We ran optB86b-vdW on cubic InNiSb in F-43m, #216 (remark: doubtful: it includes the strain energy of another functional's geometry) and found that its ΔEf is -0.15 eV per atom.

When a neutral N interstitial in Rh3Cu5 in R-3m (32-atom cell) is calculated with PBEsol+DMFT, the largest screened d-shell local moment in the paramagnetic phase is 0.176 μB and the max. d-shell μ_inst is 1.234 μB.

When the (10-10) surface of Y3PTe2 in P-3m1 (7.1 Å film) is calculated with DFT-r2SCAN, the surface energy γ is 1.09 J m-2.

When substitutional molybdenum on the tantalum site (Mo_Ta) in tetragonal Na₂LiTaS₄ in P-42m, #111 (1 in every 4 substituted) is calculated with DFT-HSE06, the theoretical width of the largest electronic gap close to EF is 1.813 eV, the theoretical ε(lowest unoccupied) − ε(highest occupied) is 1.282 eV, the net spin magnetic moment per cell is 1 μB and the maximum spin magnetic moment on a single atom is 0.752 μB.

When monoclinic SbAs₂Se₆ in C2/c, #15 is calculated with DFT-r2SCAN, the average DOS within approximately ±0.4 eV of the Fermi level is 0.273 states/eV per atom.

We ran r2SCAN+D3(BJ)-ATM on monoclinic K₂Na₂ThO₄ in C2/m, #12 and found that its electron effective mass m* is 0.63 m₀.

We ran DFT-HSE06 on substitutional iron on the chromium site (Fe_Cr) in tetragonal CrAu₆In in P4/mmm, #123 (1 in every 4 substituted) (remark: not the ground state; doubtful: the run may have ended in a false, metastable or unconverged electronic or spin state) and found that its substitutional energy is 0.53 eV.

We ran PET-OMat-S (machine-learned potential) on the (010) surface of orthorhombic Hg₂Zn₃S₅ in Imm2, #44 (film 9.9 angstroms in thickness) and found that its surface energy γ is 0.22 J m-2.